Formula; Symmetry; System; Theory; Remark; Result
Sr0.75Ca1.25SiO4; P21/c; random alloy; HSE06; -; calculated band gap 6.38 eV
cubic ordered In₀.₂₅Al₀.₇₅P; P4̄3m; C dopant on a P site (C_P), in the growth limit that most favours this defect; r²SCAN with HSE06 band edges; -; "formation energy with Fermi level at valence band top (charge 0) 2.67 eV; formation energy with Fermi level at valence band top (charge -1) 2.81 eV"
P2Te2O9; Cc; F on O's site, site 4a at 0.07 0.09 0.17, in the growth that favours it most; r²SCAN with HSE06 band edges; further charges may be stable; "formation energy with Fermi level at valence band top (charge +1) -1.77 eV; formation energy with Fermi level at valence band top (charge 0) 1.99 eV; formation energy with Fermi level at valence band top (charge -1) 5.80 eV"
(010) orthorhombic AsBeCsO₄ surface; Pna2₁; outermost layer O, subsurface Cs, O and Be, from the bulk band edges; r2SCAN; -; ionization energy 5.91 eV
stannite-type CZTSe; -; Sb dopant on a Sn site (Sb_Sn); r²SCAN with HSE06 band edges; -; emission width at 300 K (hole capture at charge 0) 0.22 eV
(010) orthorhombic barium gallate surface; Cmc2₁; outermost layer Ba, subsurface BaO₂, from the bulk band edges; r2SCAN; -; electron affinity 0.94 eV
alpha-quartz silica; P3₂21; K–Mg defect pair (Kᵢ–Mg_Si); HSE06; "the host may rearrange around Mg_Si–K_i(+1); Mg_Si–K_i(+1) may not be converged; shallow levels aren't counted"; highest stable charge 1 e
(100) tetragonal Cs₃F₇Ni surface; P4/mbm; outermost layer Cs, subsurface F, from the bulk band edges; HSE06; -; electron affinity 4.30 eV
orthorhombic Ir₃Si₅Y₂; Ibam; neutral Si-site vacancy (V_Si), 8g site at (0, 0.23, 0.25), under Si-rich conditions; r2SCAN; -; defect formation energy 2.01 eV
trigonal Nb₃S₄; P3̄m1; -; r²SCAN+rVV10; -; "layer strain when freed 0.0 %; layer spacing in the crystal 12.76 Å; shortest contact between layers 3.54 Å"
Sr3GaN3; P63/m; (10-10) surface, ending in Sr over N and Sr; r2SCAN; -; "filled surface states above valence top 0.32 eV; tensile surface stress averaged over directions 1.2 N/m"
Cu2ZnSiSe3S; Cm; (110) surface, ending in half a plane of Zn over Se; r2SCAN; -; "mean surface energy 0.50 J/m²; mean tensile surface stress averaged over directions -0.1 N/m"
tetragonal AlIn₂Sb₃; I4̄m2; Sb-site vacancy (V_Sb), Wyckoff 2c, x = 0, y = 0.5, z = 0.25; r²SCAN+rVV10 with HSE06 band edges; further charges may be stable; "zero phonon line (electron capture at charge +1) 0.62 eV; relaxation energy (electron capture at charge +1) 0.41 eV; mean phonon energy (electron capture at charge +1) 9 meV; lower bound on the Huang Rhys factor (electron capture at charge +1) 47.1; classical barrier to nonradiative capture (electron capture at charge +1) 0.03 eV"
wurtzite aluminum nitride; -; N–Zr defect pair (Nᵢ–Zr_Al); PBE0; -; "transition level above valence band (+2/+1) 1.12 eV; transition level above valence band (+1/0) 2.27 eV; transition level above valence band (0/-2) 4.75 eV"
monoclinic zirconium triselenide; P2₁/m; -; HSE06; -; calculated layer band gap 1.31 eV
monoclinic AlCuSeTe; Cc; F dopant on a Te site (F_Te), in the growth limit that most favours this defect; r²SCAN with HSE06 band edges; further charges may be stable; formation energy with Fermi level in mid gap 2.48 eV